Formula & Symmetry & System & Method & Remark & Result & experiment \\
\hline
Nb3Te2 & I4/mmm & -2% biaxial strain in the (001) plane & PBEsol+DMFT & - & largest long-lived d-shell local moment in the paramagnetic state 0.094 μB; largest instantaneous d-shell magnetic moment 1.742 μB; quasiparticle mass enhancement 1/Z 1.094 & - \\
orthorhombic MnFe$_{2}$ & Cmcm, no. 63 & -2.4% (100) biaxial strain & r2SCAN & - & unit-cell edge length a 2.491 Å; cell length b 12.40 Å; length of lattice vector c 3.778 Å; mass density 9.485 g/cm3; average nearest-neighbor distance 2.353 Å; minimum first-shell coordination distance d$_{min}$ of Mn 2.351 Å & - \\
orthorhombic Ti$_{2}$TaAl$_{3}$ & Pmmm, no. 47 & - & r2SCAN & - & enthalpy of formation -0.41 eV per atom & - \\
CdHfN2 & P3m1 & - & r²SCAN+rVV10 & - & average electron effective mass 0.23 m₀ & - \\
monoclinic CsH$_{2}$N & Cm, no. 8 & - & r²SCAN+D3(BJ) & - & static dielectric constant 15.7 & - \\
monoclinic ordered CaGe$_{2}$As$_{0.5}$P$_{1.5}$ & Pm, no. 6 & - & r²SCAN+rVV10 & - & enthalpy of formation -0.49 eV per atom & - \\
tetragonal AlSc$_{4}$Zr & P4/mmm, no. 123 & - & PBEsol & - & resistivity ρ at 300 K 68.7 micro-ohm cm & - \\
rhombohedral YCoH$_{6}$ & R-3m, no. 166 & - & BLYP & - & volume per atom 7.8 A^3/atom & - \\
cubic Cr$_{6}$PdPtN$_{2}$ & Fm-3m, no. 225 & - & r2SCAN & - & electronic density of states near the Fermi level (within about 0.4 eV) 1.223 states/eV per atom; highest zone-center phonon frequency of the computed cell 672.1 cm⁻¹ & - \\
tetragonal LiGa$_{2}$Ge & P4/mmm, no. 123 & - & PBEsol & - & K$_{0}$ 58 GPa & - \\
CaZrO3 & R3c & - & LAK & doubtful: it includes the strain energy of another functional's geometry & enthalpy of formation -3.65 eV per atom & CaZrO3 (Pnma): formation enthalpy = -1765.2 kJ/mol, or -3.6591 eV/atom (298 K) \\
rhombohedral RbTlSe & R3m, no. 160 & - & HSE06 & - & second-order elastic constant C$_{13}$ 11.11 GPa; second-order elastic constant C$_{33}$ 19.62 GPa; second-order elastic constant C$_{44}$ 8.17 GPa; Poisson's ratio (Hill) 0.298; polycrystalline P-wave velocity 2.010 km/s; transverse sound velocity v$_{t}$ of the polycrystalline aggregate 1.077 km/s & - \\